Computed values

## ZnInLaTe₃ (space group P2₁/m, no. 11)
DFT-r2SCAN results
Debye temperature derived from elastic moduli: 154.9 K

## Pb₃Sc₂Ge (space group Pm, no. 6)
PET-MAD-S 1.6 (machine-learned potential) results
Debye temperature derived from elastic moduli: 181.3 K

## K₅H₃F₂ (space group C2/m, no. 12)
DFT-PBEsol results
Debye temperature derived from elastic moduli: 324.2 K

## PtLaAs (space group P6̄m2, no. 187)
DFT-PBEsol results
Debye temperature derived from elastic moduli: 247.1 K

## Ga₇Cu₂Sr₃ (space group C2/m, no. 12)
DFT-PBEsol results
Debye temperature derived from elastic moduli: 310.4 K

## Ca2Cu2Sn (space group C2/c)
DFT-PBEsol results
Debye temperature derived from elastic moduli: 282.2 K

## Ga₃Pt₂Mg₄ (space group C2/m, no. 12)
DFT-PBEsol results
Debye temperature derived from elastic moduli: 300.2 K

## Ag₃Ni₄Co₅ (space group Cm, no. 8)
EAM (force field) results
Debye temperature derived from elastic moduli: 288.6 K

## BaPtGaSnGe (space group Aem2)
DFT-PBEsol results
Debye temperature derived from elastic moduli: 248.2 K

## NiPdSi₂ (space group P2₁/m, no. 11)
DFT-r2SCAN results
Debye temperature derived from elastic moduli: 471.2 K

## Sn₅PbSeS₅ (space group P1, no. 1)
PET-MAD-S 1.6 (machine-learned potential) results
Debye temperature derived from elastic moduli: 185.5 K

## Ga₂ZnS₂Te₂ (space group P1, no. 1)
DFT-PBEsol results
Debye temperature derived from elastic moduli: 249.0 K